boron adatom on boron-precovered molybdenum (110) (23.2 × 10¹⁴ preadsorbed atoms/cm²) (cell cross-section 1.12 nm^2) was studied in rev-vdW-DF2, where its shortest boron-boron bond from adsorbate to surface equals 1.74 Å and its smallest bond length between B of the adsorbate and Mo of the surface equals 2.31 Å.